[HSE06 + spin-orbit coupling] BaAu2O4 (I41/a), holes: absolute Seebeck coefficient S(T = 900 K) at doping level N = 1e+18 cm⁻³ = 858 uV/K, absolute Seebeck coefficient S(T = 900 K) at doping level N = 1e+19 cm⁻³ = 660 uV/K, absolute Seebeck coefficient S(T = 900 K) at doping level N = 1e+20 cm⁻³ = 462 uV/K, absolute Seebeck coefficient S(T = 900 K) at doping level N = 1e+21 cm⁻³ = 265 uV/K